Computed values

crystal  symmetry  system  theory  result
YGaN2  P3m1  on the lattice of InGaN2  DFT (PBE)  shear modulus (Hill average) 23.23 GPa; Young's modulus (Hill average) 66.55 GPa; elastic constant C11 229.0 GPa; elastic constant C12 118.6 GPa; elastic constant C13 134.3 GPa
HfGeO4  Pmmm  -  MACE-MPA-0 (machine-learned potential)  shear modulus (Hill average) 97.22 GPa; Young's modulus (Hill average) 249.1 GPa; Poisson's ratio (Hill average) 0.281; longitudinal speed of sound in a polycrystal 6.448 km/s; transverse speed of sound in a polycrystal 3.558 km/s; elastic Debye temperature 525.2 K